orthorhombic SrRhZn (Imma, No. 74) by revTPSS (remark: doubtful: it includes the strain energy of another functional's geometry) => ΔH_f -0.25 eV atom⁻¹
monoclinic Al3N2As (Cm, No. 8) by r2SCAN meta-GGA => ΔH_f -0.84 eV atom⁻¹